DFT results

When Mo₂Fe₃Ni₄ in C2/m is calculated with SevenNet-l3i5 (machine-learned potential), the Voigt–Reuss–Hill shear modulus is 59.32 GPa, the Hill-averaged Young's modulus is 160.4 GPa, the Hill-averaged Poisson ratio is 0.352, the isotropic aggregate V_P is 5.330 km s⁻¹, the aggregate shear-wave velocity V_S is 2.548 km s⁻¹ and the Θ_D (elastic) is 372.6 K.
We ran PBEsol on Ba₃Bi₂ in R-3c and found that its theoretical VBM–CBM gap is 0.6 eV.
When cesium hexabromotantalate(V) (CsTaBr₆) in R-3 is calculated with HSE06, the theoretical lowest direct band-gap energy E_dir is 2.693 eV.
We ran PBEsol+DMFT on Ti2NbSiGe5 in C2 and found that its largest long-lived d-shell local moment in the paramagnetic state is 0.073 μ_B, its largest instantaneous d-shell magnetic moment is 1.726 μ_B and its mass enhancement m*/m is 1.099.
We ran MGGAC on WAgCoCu in F-43m (remark: doubtful) and found that its total magnetic moment per atom is 0.4 μB/atom.
When AgAl₂AsSe₂ in I-4m2 is calculated with PBEsol, the second-order elastic constant C13 is 53.98 GPa, the second-order elastic constant C33 is 89.99 GPa, the second-order elastic constant C44 is 25.86 GPa, the Hill-averaged Poisson ratio is 0.343, the isotropic aggregate V_P is 4.544 km s⁻¹ and the aggregate shear-wave velocity V_S is 2.219 km s⁻¹.
When W₂B₃ in Cmcm is calculated with MACE-MPA-0 (machine-learned potential), the bulk modulus B is 350 GPa.
We ran r2SCAN on Cr₄Mg in I4/m (on the lattice of Cr4Al) and found that its N(E) within ~0.2 eV of E_F is 0.761 states/eV per atom, its Voigt–Reuss–Hill shear modulus is 59.14 GPa, its Hill-averaged Young's modulus is 163.6 GPa, its second-order elastic constant C11 is 299.4 GPa, its second-order elastic constant C12 is 225.2 GPa and its second-order elastic constant C13 is 162.7 GPa.
We ran MACE-MPA-0 (machine-learned potential) on Ba₂PtNi₃ in R-3m and found that its Voigt–Reuss–Hill shear modulus is 21.68 GPa, its Hill-averaged Young's modulus is 58.98 GPa, its second-order elastic constant C11 is 96.13 GPa, its second-order elastic constant C12 is 48.52 GPa, its second-order elastic constant C13 is 56.89 GPa and its second-order elastic constant C33 is 123.4 GPa.
We ran rVV10 on Os2Fe4GaSn in Amm2 and found that its total magnetic moment per atom is 1.1 μB/atom.
When Cd₂Zn₂S₃Te in R3m is calculated with PBEsol, the cell volume per atom is 24 Å³ per atom.
When Sr₂Ni₃ZnGe₄ in P-4m2 (on the lattice of Sr2Pt3ZnGe4) is calculated with HSE06, the theoretical VBM–CBM gap is 0.0 eV.